Simulation summary

## orthorhombic Ni2Si (Pnma), Co2Si-type phase, cell edges b < a < c, stretched along [001] with zero transverse and shear stresses
r2SCAN results
strain perpendicular to both the pulling direction and [100] at 1% axial extension: -0.2 %
strain perpendicular to both the pulling direction and [100] at 2.5% axial extension: -0.6 %
strain perpendicular to both the pulling direction and [100] at 5% axial extension: -1.5 %
strain perpendicular to both the pulling direction and [100] at 7.5% axial extension: -2.3 %
strain perpendicular to both the pulling direction and [100] at 10% axial extension: -3.3 %
strain perpendicular to both the pulling direction and [100] at 12.5% axial extension: -4.2 %

## hexagonal V2AlC (P6_3/mmc), MAX structure, stretched along [2-1-10] with every other stress component held at zero
PBEsol results
remark: the same calculation in r2SCAN missed its lab check; in r2SCAN an instability sets in before the peak
tensile σ_ideal (first true-stress peak): 33.9 GPa